formula	symmetry	system	method	remark	result
Nb	-	(001) film, about 14 Å thick, with Mo for the outermost Nb	rMS-RPBEl	-	density of states within about 0.2 eV of the Fermi energy 0.777 states/eV per atom
tetragonal B1 Ir2 Zn2(100) surface	P4/mbm	5.7 Å thick film	DFT-PBEsol	-	density of states within about 0.2 eV of the Fermi energy 0.515 states/eV per atom
Heusler ScPd2Pb(110) surface	-	4.7 Å thick film	DFT (LDA)	-	density of states within about 0.2 eV of the Fermi energy 0.645 states/eV per atom
Hf4ZnAlN2	P-6m2	(11-20) surface, 6.4 Å film	hybrid DFT (HSE06)	-	density of states within about 0.2 eV of the Fermi energy 0.390 states/eV per atom
monoclinic Al3 Rh7(100) surface	C2/m	12.8 Å thick film	DFT-PBEsol	-	density of states within about 0.2 eV of the Fermi energy 1.016 states/eV per atom
tetragonal Cr2 La1 P2	I4/mmm	-	rev-vdW-DF2	-	density of states within about 0.2 eV of the Fermi energy 0.870 states/eV per atom; DOS spin polarization near EF 31.25 %; max. atomic spin moment ms 0.761 μ_B
tetragonal Gd1 Ir2 Si2	I4/mmm	-	PBEsol+SOC	not the ground state	density of states within about 0.2 eV of the Fermi energy 0.370 states/eV per atom; max. atomic spin moment ms 6.739 μ_B; largest orbital moment magnitude on any atom 0.056 μ_B
Ba2 Co1 N2	-	thin film exposing the (001) face, ca. 13 Å thick, in the ordered crystal's own setting, outermost N sites occupied by O	PBEsol+SOC	-	density of states within about 0.2 eV of the Fermi energy 0.208 states/eV per atom; max. atomic spin moment ms 1.525 μ_B; largest orbital moment magnitude on any atom 0.044 μ_B
LaRh2B2N	I4/mmm	-	r2SCAN-L	-	density of states within about 0.2 eV of the Fermi energy 0.173 states/eV per atom
tetragonal Ag6 As5 Ba2(101) surface	I4/mmm	4.5 Å thick film	DFT-PBEsol	-	density of states within about 0.2 eV of the Fermi energy 0.265 states/eV per atom
orthorhombic C2 Nb1 Si1(100) surface	Pmn21	9.5 Å thick film	hybrid DFT (HSE06)	-	density of states within about 0.2 eV of the Fermi energy 0.183 states/eV per atom
tetragonal Fe1 Si2 Zr2(100) surface	P4/mbm	6.1 Å thick film	DFT-PBEsol	-	density of states within about 0.2 eV of the Fermi energy 0.845 states/eV per atom
Sc3PtGa5	P-62m	(10-10) surface, 17.2 Å film	r2SCAN+SOC	-	density of states within about 0.2 eV of the Fermi energy 0.393 states/eV per atom
tetragonal B2 C1 Ir2 La1(100) surface	I4/mmm	7.7 Å thick film	DFT (r2SCAN)	-	density of states within about 0.2 eV of the Fermi energy 0.401 states/eV per atom
La2AlSi	Amm2	(010) surface, 9.0 Å film	DFT-PBEsol	-	density of states within about 0.2 eV of the Fermi energy 1.022 states/eV per atom
tetragonal ordered Mg0.8Zn0.2In(101) surface	P4/mmm	12.6 Å thick film	DFT-PBEsol	doubtful	density of states within about 0.2 eV of the Fermi energy 0.401 states/eV per atom
orthorhombic Ba1 Sn2 Zn1(001) surface	Cmcm	9.5 Å thick film	DFT-PBEsol	-	density of states within about 0.2 eV of the Fermi energy 0.550 states/eV per atom
tetragonal Cr1 N2 Nb2 Ru1	P4mm	-	DFT (r2SCAN)	-	density of states within about 0.2 eV of the Fermi energy 0.629 states/eV per atom
tetragonal C1 Hf1 N2 Nb2(110) surface	I4mm	8.9 Å thick film	DFT (r2SCAN)	-	density of states within about 0.2 eV of the Fermi energy 0.322 states/eV per atom
tetragonal Ir1 Mo1(110) surface	P4/mmm	5.8 Å thick film	LDA (VWN)	-	density of states within about 0.2 eV of the Fermi energy 1.229 states/eV per atom
orthorhombic Mo2 Ta1 Ti1(110) surface	Cmcm	10.3 Å thick film	SOGGA	-	density of states within about 0.2 eV of the Fermi energy 1.183 states/eV per atom
Hf4PdCu	P4/mmm	(110) surface, 4.5 Å film	DFT (r2SCAN)	-	density of states within about 0.2 eV of the Fermi energy 1.165 states/eV per atom
hexagonal Al1 Co1 U1(10-10) surface	P-62m	5.6 Å thick film	DFT-PBEsol	doubtful	density of states within about 0.2 eV of the Fermi energy 1.833 states/eV per atom; max. atomic spin moment ms 1.741 μ_B
tetragonal Ga2 Hf1 Mo2(100) surface	P4/mbm	10.3 Å thick film	DFT (r2SCAN)	-	density of states within about 0.2 eV of the Fermi energy 0.651 states/eV per atom